{"formula": "GaN", "sg": "P6_3mc", "case": "interstitial H atom at the (11-20) PSF, 1/2[1-101] shift, net charge +1 in units of the elementary charge", "xc": "PBEsol on r²SCAN geometries", "remark": "not checked against measurements", "segregation energy at the lowest-energy site in the fault (negative = bound) [eV]": -1.053}
{"formula": "InN", "sg": "P6_3mc", "case": "Mn_In at the (0001) I2 stacking fault, charge state -1", "xc": "PBEsol on r²SCAN geometries", "remark": "not checked against measurements", "dopant segregation energy at the site closest to the fault plane, taken from the side of the polar fault with the lower dopant energy, negative values meaning segregation is favored [eV]": 0.064, "minimum segregation energy over sites near the planar fault, for the side of the polar fault on which the defect has the lower energy, negative if bound to the fault [eV]": 0.013}
{"formula": "Pt", "sg": "Fm-3m", "case": "Cu on Pt's site at the intrinsic stacking fault on (111)", "xc": "r2SCAN", "remark": "not checked against measurements", "ΔE_seg (site adjacent to the fault plane, nearest position, negative = segregation favored) [eV]": 0.051, "E_seg at the most stable site near the fault, negative for binding [eV]": -0.024}
{"formula": "Au", "sg": "Fm-3m", "case": "Au-site Mg at the (111) ISF", "xc": "PBEsol on rescaled r²SCAN geometries (VASP)", "remark": "not checked against measurements", "ΔE_seg (site adjacent to the fault plane, nearest position, negative = segregation favored) [eV]": -0.023}